Computed values

(Y_Hf, V_O) defect pair at the 180° domain wall parallel to (010) in the polar orthorhombic Pca2₁ phase of HfO2, for a complex in the +1 charge state at (0, 0, 0) and (0.25, -0.25, -0.25) of the nonpolar parent cell, one per 53 Å² of wall, 3-fold oxygen site, tetragonal distortion unreversed, polar layers in registry | r2SCAN+rVV10 (remark: the defect changes its form as the wall passes) | distance from Y to its nearest bonded neighbor in the preferred domain: 2.17 Å | Bader charge of Y in its preferred domain: 2.22 e